Within r2SCAN+U, Ni3CaO4(110) (Pm-3n) (terminated by half a layer of CaO2 over Ni) is found to have a surface formation energy of 2.5 J m-2.

Within r2SCAN, the dilute limit of Fe doping in W3Ta (Fm-3m) (remark: it replaces W; with a chemical potential of -0.03 eV for the replaced atom) is found to have a dissolution energy from the elemental solute of 0.97 eV.

Within HSE06, GaYF6(110) (Fm-3m) (terminated by 2 F over YGaF2, from the bulk band edges) is found to have an electron affinity χ of 4.1 eV.

chalcopyrite-type BeSiP2(001) (terminated by half a layer of P over BeSi, from the bulk band edges) was studied in HSE06, where its ionisation energy equals 6.3 eV.